Computed values

According to transition-state theory on PBEsol with r²SCAN+rVV10's prefactor, a single Cu adatom on Ta(110) with Ga in a quarter of its top layer (remark: not checked against measurements; the added element's arrangement is assumed; the prefactor is assumed, and may be tenfold off) has an exchange frequency per pathway with a surface atom at 25 °C of 1.7 s⁻¹, an exchange frequency per pathway with a surface atom at 100 °C of 510 s⁻¹, an exchange frequency per pathway with a surface atom at 250 °C of 340000 s⁻¹ and an exchange frequency per pathway with a surface atom at 400 °C of 1.2e+07 s⁻¹. According to transition-state theory on RPBE, an isolated Mo adatom on Co(0001) with 25% Ti in the top layer (remark: not checked against measurements; the added element's arrangement is assumed; the prefactor is assumed, and may be tenfold off) has an exchange frequency per pathway with a surface atom at 25 °C of 4.9e-15 s⁻¹, an exchange frequency per pathway with a surface atom at 100 °C of 1.3e-09 s⁻¹, an exchange frequency per pathway with a surface atom at 250 °C of 0.0021 s⁻¹ and an exchange frequency per pathway with a surface atom at 400 °C of 5.5 s⁻¹. According to transition-state theory on RPBE with PBEsol's prefactor, a single copper adatom on copper (100) with manganese on a quarter of the top-layer lattice sites (remark: not checked against measurements; the added element's arrangement is assumed; the prefactor is assumed, and may be tenfold off) has an exchange frequency per pathway with a surface atom at 25 °C of 0.11 s⁻¹, an exchange frequency per pathway with a surface atom at 100 °C of 58 s⁻¹, an exchange frequency per pathway with a surface atom at 250 °C of 73000 s⁻¹ and an exchange frequency per pathway with a surface atom at 400 °C of 3.9e+06 s⁻¹. At the transition-state theory on r²SCAN+rVV10 with PBEsol's prefactor level, an isolated Cu adatom on Ru(0001) with 25% Sb in the top layer (remark: not checked against measurements; the slab's magnetism may be an artefact; the added element's arrangement is assumed; the prefactor is assumed, and may be tenfold off) shows an exchange frequency per pathway with a surface atom at 25 °C of 0.0011 s⁻¹, an exchange frequency per pathway with a surface atom at 100 °C of 1.4 s⁻¹, an exchange frequency per pathway with a surface atom at 250 °C of 4500 s⁻¹ and an exchange frequency per pathway with a surface atom at 400 °C of 400000 s⁻¹. According to transition-state theory on PBEsol, a single W adatom on Mo(110) with Co in a quarter of its top layer (remark: not checked against measurements; the added element's arrangement is assumed; the prefactor is assumed, and may be tenfold off) has an exchange frequency per pathway with a surface atom at 25 °C of 0.00026 s⁻¹, an exchange frequency per pathway with a surface atom at 100 °C of 0.42 s⁻¹, an exchange frequency per pathway with a surface atom at 250 °C of 1900 s⁻¹ and an exchange frequency per pathway with a surface atom at 400 °C of 200000 s⁻¹. According to transition-state theory on r²SCAN+rVV10, a single W adatom on one layer of pseudomorphic Au on W(110) (remark: not checked against measurements; a lower site may have been missed; the adatom is metastable, as it's lower once it enters or rearranges the surface; functionals disagree on its spin; the added element's arrangement is assumed; the prefactor is assumed, and may be tenfold off) has an exchange frequency per pathway with a surface atom at 25 °C of 2.7e+07 s⁻¹, an exchange frequency per pathway with a surface atom at 100 °C of 2.7e+08 s⁻¹, an exchange frequency per pathway with a surface atom at 250 °C of 3.6e+09 s⁻¹ and an exchange frequency per pathway with a surface atom at 400 °C of 1.5e+10 s⁻¹. According to transition-state theory on RPBE with r²SCAN+rVV10's prefactor, an isolated Al adatom on Al(100) (remark: the same calculation in r2SCAN+rVV10 missed its lab check on barriers; the prefactor is assumed, and may be tenfold off; only a scale, as the barrier is under 3 kT) has an exchange frequency per pathway with a surface atom at 250 °C of 7e+11 s⁻¹ and an exchange frequency per pathway with a surface atom at 400 °C of 1.2e+12 s⁻¹.